Calculated properties

According to r2SCAN+rVV10, the reaction O(surface) + 2 HF(g) → 2 F(surface) + H2O(g) on reconstruction of the F-bearing fluorinated (10-10) face of hexagonal wurtzite ZnO, with 3.0 O removed per nm² and 2 F put in place of each (1.34 nm² surface cell) (remark: not checked against measurements; a rebuilt layer, which a real surface needn't reach) has a mean reaction energy (from zero up to this coverage) of -1.59 eV and a mean reaction energy (from 2.2 per nm² up to this coverage) of -1.58 eV.

According to RPBE//r2SCAN+rVV10, the reaction H(surface) + 1/2 Cl2(g) → Cl(surface) + 1/2 H2(g) on Si0.5Ge0.5(100)-(2×1), initially with one H on each dimer atom, in which 3.3 H per nm² have been swapped for Cl (1.23 nm² surface cell) (remark: r2SCAN+rVV10 missed its lab check on metals; one random arrangement of the alloy) has a mean reaction energy (from zero up to this coverage) of -1.56 eV.

At the rev-vdW-DF2//r2SCAN+rVV10 level, the reaction NH2(surface) + 1/2 Cl2(g) → Cl(surface) + 1/2 N2(g) + H2(g) on β-Si3N4(0001) terminated by 6.0 NH2 and 6.0 NH per nm², after substitution of 0.7 NH2 per nm² by Cl (1.50 nm² surface cell) (remark: not checked against measurements) shows a mean reaction energy (from zero up to this coverage) of -0.45 eV.

According to rev-vdW-DF2//r2SCAN+rVV10, the reaction S(g) → S(surface) on S-covered Mo(110) at a coverage of 4.8 S atoms/nm², starting from the clean surface (0.84 nm² surface cell) (remark: r2SCAN+rVV10 missed its lab check) has a mean reaction energy (from zero up to this coverage) of -6.25 eV.

At the r2SCAN+rVV10 level, the reaction O(surface) + 2 HCl(g) → 2 Cl(surface) + H2O(g) on initially bare bixbyite Y2O3(111), after replacing 3.1 O per nm² by 2 Cl each (1.94 nm² cell) (remark: not checked against measurements; a rebuilt layer, which a real surface needn't reach) shows a mean reaction energy (from zero up to this coverage) of -3.27 eV and a mean reaction energy (from 1.5 per nm² up to this coverage) of -2.73 eV.

According to r2SCAN+rVV10, the reaction 1/2 I2(g) → I(surface) on initially bare Cu(110), after adsorbing 2.8 I per nm² (0.72 nm² cell) (remark: this method missed its lab check) has a mean reaction energy (from zero up to this coverage) of -2.31 eV and a mean reaction energy (from 1.4 per nm² up to this coverage) of -2.36 eV.

According to r2SCAN+rVV10, the reaction OH(surface) + HCl(g) → Cl(surface) + H2O(g) on OH-terminated MgO(111) (initial bridging hydroxyl density 13.1 nm⁻²) with 1.1 OH/nm² exchanged for Cl (0.92 nm² surface cell) (remark: not checked against measurements) has a mean reaction energy (from zero up to this coverage) of -0.39 eV.

According to HSE06//r2SCAN+rVV10, the reaction NH2(surface) + 1/2 Cl2(g) → Cl(surface) + 1/2 N2(g) + H2(g) on rearranged form of α-cristobalite SiO2(101) with NH2, after replacing 3.7 NH2 per nm² by Cl (1.63 nm² surface cell) (remark: not checked against measurements; the surface is metastable, as it has a lower form) has a mean reaction energy (from zero up to this coverage) of -0.15 eV.

According to r2SCAN+rVV10, the reaction Cl(g) → Cl(surface) on clean p(2×2)-reconstructed Si(100) surface with asymmetric (buckled) dimers after uptake of 1.7 Cl atoms/nm² (1.18 nm² surface cell) (remark: this method missed its lab check on metals) has a mean reaction energy (from zero up to this coverage) of -4.14 eV.

According to RPBE//r2SCAN+rVV10, the reaction O(g) → O(surface) on O-covered Al(111) at a coverage of 4.8 O atoms/nm², starting from the clean surface (0.83 nm² surface cell) (remark: r2SCAN+rVV10 missed its lab check) has a mean reaction energy (from zero up to this coverage) of -6.96 eV.

According to r2SCAN+rVV10, the reaction OH(surface) + HCl(g) → Cl(surface) + H2O(g) on hydroxylated β-Ga2O3(010), with 5.8 terminal OH and 5.8 bridging OH per nm², after replacing 11.6 OH per nm² by Cl (1.37 nm² cell) (remark: not checked against measurements; a rebuilt layer, which a real surface needn't reach) has a mean reaction energy (from zero up to this coverage) of 0.00 eV and a mean reaction energy (from 8.7 per nm² up to this coverage) of 0.38 eV.

According to RPBE//r2SCAN+rVV10, the reaction N(surface) + 3 HCl(g) → 3 Cl(surface) + NH3(g) on initially bare TiN(111), ending in Ti, after replacing 3.2 N per nm² by 3 Cl each (0.93 nm² surface cell) (remark: not checked against measurements; its electronic state is in doubt; r2SCAN+rVV10's magnetism here may be an artefact) has a mean reaction energy (from zero up to this coverage) of -4.46 eV and a mean reaction energy (from 1.1 per nm² up to this coverage) of -4.09 eV.

According to RPBE//r2SCAN+rVV10, the reaction HF(g) → HF(surface, split or whole) on hydroxylated α-Al2O3(0001), with 15.3 bridging OH per nm², after adsorbing 4.4 HF per nm² (1.37 nm² cell) (remark: not checked against measurements; a rebuilt layer, which a real surface needn't reach) has a mean reaction energy (from zero up to this coverage) of -1.07 eV and a mean reaction energy (from 2.9 per nm² up to this coverage) of -1.05 eV.

At the HSE06//r2SCAN+rVV10 level, the reaction HBr(g) → HBr(surface, split or whole) on pristine InP(110) after adsorption of 4.1 HBr/nm² (1.47 nm² surface cell) (remark: r2SCAN+rVV10 missed its lab check on metals) shows a mean reaction energy (from zero up to this coverage) of -1.66 eV and a mean reaction energy (from 2.0 per nm² up to this coverage) of -1.72 eV.

At the RPBE//r2SCAN+rVV10 level, the reaction HF(g) → F(surface) + 1/2 H2(g) on initially bare Ru(0001), after adsorbing 23.8 F per nm² (0.76 nm² cell) (remark: r2SCAN+rVV10 missed its lab check; a rebuilt layer, which a real surface needn't reach) shows a mean reaction energy (from zero up to this coverage) of 0.56 eV.

At the RPBE//r2SCAN+rVV10 level, the reaction F(g) → F(surface) on monolayer MoS2 + 5.7 F/nm² adsorbed (1.40 nm² surface cell) (remark: not checked against measurements; a rebuilt layer, which a real surface needn't reach; its electronic state is in doubt) shows a mean reaction energy (from zero up to this coverage) of -2.64 eV.

According to HSE06//r2SCAN+rVV10, the reaction OH(surface) + 1/2 F2(g) → F(surface) + 1/2 O2(g) + 1/2 H2(g) on rearranged hydroxylated hexagonal La2O3(0001) surface with OH groups, after substitution of F for 2.5 OH per nm² (1.20 nm² surface cell) (remark: not checked against measurements) has a mean reaction energy (from zero up to this coverage) of -1.22 eV.

At the rev-vdW-DF2//r2SCAN+rVV10 level, the reaction 1/2 Cl2(g) → Cl(surface) on rearranged form of bare C54-TiSi2(001), after adsorbing 0.6 Cl per nm² (1.57 nm² cell) (remark: not checked against measurements; a rebuilt layer, which a real surface needn't reach) shows a mean reaction energy (from zero up to this coverage) of -2.61 eV.

According to rev-vdW-DF2//r2SCAN+rVV10, the reaction F(g) → F(surface) on initially bare GaN(10-10), after adsorbing 18.3 F per nm² (0.99 nm² cell) (remark: not checked against measurements; a rebuilt layer, which a real surface needn't reach) has a mean reaction energy (from zero up to this coverage) of -4.26 eV.

At the r2SCAN+rVV10 level, the reaction H2O(g) → O(surface) + H2(g) on O/RuAl(110) with 1.0 O atoms nm⁻² adsorbed on the originally clean surface (1.00 nm² surface cell) (remark: this method missed its lab check; r2SCAN+rVV10's magnetism here may be an artefact) shows a mean reaction energy (from zero up to this coverage) of -0.79 eV.

At the RPBE//r2SCAN+rVV10 level, the reaction HCl(g) → Cl(surface) + 1/2 H2(g) on initially bare cubic TaN(100), after adsorbing 2.6 Cl per nm² (0.77 nm² cell) (remark: not checked against measurements; the starting surface has a lower form) shows a mean reaction energy (from zero up to this coverage) of -1.54 eV.

At the r2SCAN+rVV10 level, the reaction 1/2 Br2(g) → Br(surface) on Br-covered Ir(111) at a coverage of 7.9 Br atoms/nm², starting from the clean surface (0.76 nm² surface cell) (remark: this method missed its lab check) shows a mean reaction energy (from zero up to this coverage) of -1.72 eV and a mean reaction energy (from 5.2 per nm² up to this coverage) of -1.19 eV.

At the r2SCAN+rVV10 level, the reaction O(surface) + F2(g) → 2 F(surface) + 1/2 O2(g) on reorganized amorphous HfO2 surface with F after removal of 0.8 O/nm² and addition of 2 F in place of each (1.20 nm² surface cell) (remark: not checked against measurements; one patch of a glass that a learned potential made) shows a mean reaction energy (from zero up to this coverage) of -4.78 eV.

According to RPBE//r2SCAN+rVV10, the reaction 1/2 O2(g) → O(surface) on 4H-SiC(0001), with one H on each top Si atom, after adsorbing 2.0 O per nm² (0.98 nm² surface cell) (remark: r2SCAN+rVV10 missed its lab check on metals; a rebuilt layer, which a real surface needn't reach; on the hexagonally stacked one of this polytype's two terraces) has a mean reaction energy (from zero up to this coverage) of -3.01 eV and a mean reaction energy (from 1.0 per nm² up to this coverage) of -3.06 eV.

According to RPBE//r2SCAN+rVV10, the reaction HBr(g) → HBr(surface, split or whole) on pristine AlN(10-10) after adsorption of 6.5 HBr/nm² (0.93 nm² surface cell) (remark: not checked against measurements) has a mean reaction energy (from zero up to this coverage) of -2.28 eV and a mean reaction energy (from 4.3 per nm² up to this coverage) of -1.08 eV.

At the rev-vdW-DF2//r2SCAN+rVV10 level, the reaction O(surface) + 2 HF(g) → 2 F(surface) + H2O(g) on initially bare rutile TiO2(110), after replacing 3.5 O per nm² by 2 F each (1.15 nm² cell) (remark: not checked against measurements; sensitive to the slab's thickness) shows a mean reaction energy (from zero up to this coverage) of -1.52 eV and a mean reaction energy (from 2.6 per nm² up to this coverage) of -1.24 eV.

At the HSE06//r2SCAN+rVV10 level, the reaction 1/2 H2(g) → H(surface) on InGaZnO4 (amorphous, initially clean) + 6.9 H(ads) per nm² (1.16 nm² surface cell) (remark: not checked against measurements; a rebuilt layer, which a real surface needn't reach; one patch of a glass that a learned potential made) shows a mean reaction energy (from zero up to this coverage) of -0.52 eV and a mean reaction energy (from 5.2 per nm² up to this coverage) of -0.35 eV.

At the r2SCAN+rVV10 level, the reaction H(g) → H(surface) on initially bare Rh(111), after adsorbing 4.0 H per nm² (0.75 nm² cell) (remark: this method missed its lab check; r2SCAN+rVV10's magnetism here may be an artefact) shows a mean reaction energy (from zero up to this coverage) of -2.96 eV.

At the r2SCAN+rVV10 level, the reaction H2O(g) → O(surface) + H2(g) on initially bare W(110), after adsorbing 14.2 O per nm² (0.85 nm² cell) (remark: this method missed its lab check) shows a mean reaction energy (from zero up to this coverage) of -1.76 eV.

At the rev-vdW-DF2//r2SCAN+rVV10 level, the reaction O(surface) + 1/2 S2(g) → S(surface) + 1/2 O2(g) on ZrO2(-111) (monoclinic, initially bare) after O → S substitution at 5.3 nm⁻² (1.33 nm² surface cell) (remark: not checked against measurements) shows a mean reaction energy (from zero up to this coverage) of 1.82 eV.